Computed values

A Zn atom (bonded to 3 O; 3.71 Å from the defect) at an O vacancy (charge +2; the missing O was bonded to 1 In and 2 Ga; nearest metals Ga at 1.9 Å, Ga at 2.2 Å, In at 2.7 Å, Ga at 3.2 Å and Zn at 3.5 Å) in amorphous InGaZnO4 of low density (5.24 g/cm³) was studied in r²SCAN (remark: not checked against measurements; a learned potential made the glass; without the cell's charged background, about 0.2 eV higher per unit of positive charge; with the core hole its sign may differ), where its initial-state Zn 1s core-level shift (CLS) from the mean Zn binding energy in the defect-free film equals 0.74 eV and its initial-state Zn 1s core-level shift (CLS) from the same atom's binding energy in the pristine structure equals 0.08 eV.